{"formula": "GaAs", "case": "O(As)-Mg(Ga) associate, in its lowest form at each charge", "xc": "HSE", "lowest eigenvalue of the elastic dipole tensor in charge state 0 (positive for lattice expansion) [eV]": -9.0, "second-largest principal component of the elastic dipole tensor for charge state 0 (positive if the defect expands the lattice) [eV]": -6.6, "elastic dipole tensor, max. principal value (q = 0, > 0 for expansion) [eV]": 1.7}
{"formula": "β-Ga2O3", "sg": "#12", "case": "V(Ga)-Ti(Ga) associate, in its lowest form at each charge", "xc": "r²SCAN", "remark": "the supercell may bias an open shell's anisotropy; not checked against measurements", "lowest eigenvalue of the elastic dipole tensor in charge state 0 (positive for lattice expansion) [eV]": -11.0, "second-largest principal component of the elastic dipole tensor for charge state 0 (positive if the defect expands the lattice) [eV]": -4.3, "elastic dipole tensor, max. principal value (q = 0, > 0 for expansion) [eV]": 3.6}
{"formula": "alpha-Al2O3", "sg": "#167", "case": "N(O)-Ca(Al) associate, in its lowest form at each charge", "xc": "HSE", "remark": "not checked against measurements", "lowest eigenvalue of the elastic dipole tensor in charge state 0 (positive for lattice expansion) [eV]": 17.4, "second-largest principal component of the elastic dipole tensor for charge state 0 (positive if the defect expands the lattice) [eV]": 22.3, "elastic dipole tensor, max. principal value (q = 0, > 0 for expansion) [eV]": 31.0}
{"formula": "monoclinic ZrO2", "case": "F(i)-Sr(Zr) associate, in its lowest form at each charge", "xc": "DD-r2SCAN", "remark": "not checked against measurements", "lowest principal elastic dipole moment at charge -3 and E_F = E_v (positive sign: defect expands the lattice) [eV]": 17.8, "median eigenvalue of P_ij for q = -3 and E_F = E_v (positive = lattice expansion) [eV]": 18.7, "largest eigenvalue of the defect force-dipole tensor at charge -3, with the Fermi level at the valence band edge (positive when the defect expands the lattice) [eV]": 29.8}